r²SCAN on HSE06 geometries run on monoclinic Ga₂O₃, Zn on the Ga site next to Zn on the Ga site (Zn(Ga)–Zn(Ga)), charge -1, spin 1/2, on the Ga site with 4 O at a mean 1.84 Å and the Ga site with 4 O at a mean 1.84 Å, about Cs symmetry, nucleus: Zn with 4 O at 1.89 to 1.99 Å, part of the defect, 1.99 Å from the atom with the most spin, mean of 2 alike (remark: the isotropic part lacks core polarization) finished: isotropic ⁶⁷Zn hyperfine coupling a = -14.4 MHz, axial ⁶⁷Zn hyperfine coupling b (A∥ = a + 2b) = -2.50 MHz
PBEsol on HSE06 geometries run on ZnO, S on the O site next to Cu on the Zn site (S(O)–Cu(Zn)), charge +2, spin 1/2, about C1 symmetry, nucleus: Zn with 4 O at 1.91 to 2.03 Å and 1 Cu at 2.59 Å, 2.59 Å from the atom with the most spin (remark: the isotropic part lacks core polarization) finished: isotropic ⁶⁷Zn hyperfine coupling a = -4.14 MHz, axial ⁶⁷Zn hyperfine coupling b (A∥ = a + 2b) = 1.10 MHz